Simulation summary

crystal, space group, case, method, remark, result
hafnium zirconate, P-1, "Fe-for-Hf substitution, ordered alloy", DD-RSH-CAM, this method missed its lab check on levels, zero phonon line (hole capture at charge -2) 4.46 eV; relaxation energy (hole capture at charge -2) 1.07 eV; mean phonon energy (hole capture at charge -2) 73 meV; lower bound on the Huang Rhys factor (hole capture at charge -2) 14.6; classical barrier to nonradiative capture (hole capture at charge -2) 2.70 eV; emission peak if radiative (hole capture at charge -2) 3.39 eV
InAl3P4, P-43m, "Sr on Al's site, an ordered alloy", DD-RSH-CAM, this method missed its lab check on levels, zero phonon line (electron capture at charge 0) 1.78 eV; relaxation energy (electron capture at charge 0) 0.25 eV; mean phonon energy (electron capture at charge 0) 33 meV; classical barrier to nonradiative capture (electron capture at charge 0) 2.35 eV; emission peak if radiative (electron capture at charge 0) 1.53 eV; emission width at 300 K (electron capture at charge 0) 0.28 eV
zinc-blende ZnS, F-43m, B on S's site, r²SCAN with HSE06 band edges, -, zero phonon line (electron capture at charge 0) 1.73 eV; relaxation energy (electron capture at charge 0) 0.50 eV; mean phonon energy (electron capture at charge 0) 34 meV; lower bound on the Huang Rhys factor (electron capture at charge 0) 14.6; classical barrier to nonradiative capture (electron capture at charge 0) 0.74 eV; emission width at 300 K (electron capture at charge 0) 0.41 eV
luzonite AlAs4Ga3, P-43m, "Rh-for-Ga substitution, ordered alloy", hybrid DFT (HSE06), -, zero phonon line (electron capture at charge 0) 0.90 eV
1T-hafnium(IV) sulfide, P-3m1, Ti-for-Hf substitution, r²SCAN+rVV10 with HSE06 band edges, this method missed its lab check on levels, zero phonon line (hole capture at charge -1) 1.54 eV; relaxation energy (hole capture at charge -1) 0.33 eV; mean phonon energy (hole capture at charge -1) 34 meV; lower bound on the Huang Rhys factor (hole capture at charge -1) 9.8; classical barrier to nonradiative capture (hole capture at charge -1) 1.11 eV; emission width at 300 K (hole capture at charge -1) 0.33 eV
monoclinic Al7BN8, Cm, "Bi-for-Al substitution, atomically ordered alloy, substitution at the 4b Wyckoff site, 4 neighbouring N atoms, average site–N distance 1.88 Å", DD-RSH-CAM, -, zero phonon line (electron capture at charge +1) 3.28 eV; relaxation energy (electron capture at charge +1) 0.82 eV; mean phonon energy (electron capture at charge +1) 91 meV; lower bound on the Huang Rhys factor (electron capture at charge +1) 9.1; classical barrier to nonradiative capture (electron capture at charge +1) 1.84 eV; emission peak if radiative (electron capture at charge +1) 2.46 eV
MgZn3Se4, P-43m, "C on Se's site, an ordered alloy", DD-RSH-CAM, -, zero phonon line (electron capture at charge 0) 2.16 eV; relaxation energy (electron capture at charge 0) 0.66 eV; mean phonon energy (electron capture at charge 0) 32 meV; lower bound on the Huang Rhys factor (electron capture at charge 0) 20.6; classical barrier to nonradiative capture (electron capture at charge 0) 0.85 eV; emission peak if radiative (electron capture at charge 0) 1.50 eV
anosovite-type tritantalum pentanitride, -, "Li-for-Ta substitution, 4c site, 6-fold coordinated by nitrogen, average site–N distance 2.08 Å", r²SCAN with HSE06 band edges, a charge may not be stable, zero phonon line (electron capture at charge +2) 1.21 eV; relaxation energy (electron capture at charge +2) 0.78 eV; classical barrier to nonradiative capture (electron capture at charge +2) 0.06 eV
cubic Al8As7Sb, F-43m, "Ni interstitial, ordered alloy", hybrid DFT (HSE06), a lower state may be missing; this method missed its lab check on levels, zero phonon line (electron capture at charge +1) 0.94 eV; relaxation energy (electron capture at charge +1) 0.23 eV; emission peak if radiative (electron capture at charge +1) 0.71 eV; emission width at 300 K (electron capture at charge +1) 0.28 eV
cubic aluminum monophosphide, -, Bi-for-P substitution, r²SCAN with HSE06 band edges + a polaron self-interaction correction, -, zero phonon line (electron capture at charge +1) 1.84 eV; relaxation energy (electron capture at charge +1) 0.29 eV; mean phonon energy (electron capture at charge +1) 43 meV; lower bound on the Huang Rhys factor (electron capture at charge +1) 6.7; classical barrier to nonradiative capture (electron capture at charge +1) 2.09 eV; emission width at 300 K (electron capture at charge +1) 0.32 eV
orthorhombic lead(II) zirconate, Pbam, Ag-for-Zr substitution, hybrid DFT (HSE06), -, zero phonon line (electron capture at charge -2) 2.94 eV; relaxation energy (electron capture at charge -2) 1.36 eV; mean phonon energy (electron capture at charge -2) 54 meV; classical barrier to nonradiative capture (electron capture at charge -2) 0.46 eV; emission peak if radiative (electron capture at charge -2) 1.58 eV; emission width at 300 K (electron capture at charge -2) 0.72 eV
monoclinic Al7InN8, Cm, "Li-for-Al substitution, chemically ordered alloy, 2a site, 4 N neighbors, mean bond length 1.91 Å", DD-RSH-CAM, a lower state may be missing, zero phonon line (electron capture at charge -1) 2.94 eV; relaxation energy (electron capture at charge -1) 0.88 eV; mean phonon energy (electron capture at charge -1) 74 meV; lower bound on the Huang Rhys factor (electron capture at charge -1) 11.9; classical barrier to nonradiative capture (electron capture at charge -1) 1.22 eV; emission peak if radiative (electron capture at charge -1) 2.07 eV
Al4Sb3As, P-43m, "Ta on Al's site, an ordered alloy", hybrid DFT (HSE06), -, zero phonon line (electron capture at charge +1) 0.97 eV; relaxation energy (electron capture at charge +1) 0.09 eV; emission peak if radiative (electron capture at charge +1) 0.88 eV; emission width at 300 K (electron capture at charge +1) 0.16 eV
tetragonal MgSe2Zn, P-4m2, "Co interstitial, ordered alloy", r²SCAN+rVV10 with HSE06 band edges, a lower state may be missing, zero phonon line (electron capture at charge +2) 2.04 eV; relaxation energy (electron capture at charge +2) 0.70 eV; mean phonon energy (electron capture at charge +2) 17 meV; lower bound on the Huang Rhys factor (electron capture at charge +2) 40.4; classical barrier to nonradiative capture (electron capture at charge +2) 0.65 eV; emission width at 300 K (electron capture at charge +2) 0.46 eV
zircon-type ZrSiO4, -, Pt interstitial, DD-RSH-CAM, a lower state may be missing; a charge may not be stable; this method missed its lab check on levels, zero phonon line (electron capture at charge +2) 4.01 eV; relaxation energy (electron capture at charge +2) 1.82 eV; mean phonon energy (electron capture at charge +2) 74 meV; lower bound on the Huang Rhys factor (electron capture at charge +2) 24.5; classical barrier to nonradiative capture (electron capture at charge +2) 0.66 eV; emission peak if radiative (electron capture at charge +2) 2.19 eV
alpha-diarsenic triselenide, -, "Cr-for-As substitution, occupying 4e with 3 Se neighbours at an average 2.42 Å", r²SCAN+rVV10 with HSE06 band edges, this method missed its lab check on levels, zero phonon line (hole capture at charge -1) 1.40 eV; relaxation energy (hole capture at charge -1) 0.27 eV; mean phonon energy (hole capture at charge -1) 20 meV; lower bound on the Huang Rhys factor (hole capture at charge -1) 13.8; classical barrier to nonradiative capture (hole capture at charge -1) 1.16 eV; emission width at 300 K (hole capture at charge -1) 0.29 eV